compound & space group & theory & effective mass of electrons [m_e] \\
\hline
AuZrPO$_{5}$ & C2/c & r2SCAN & 0.73 \\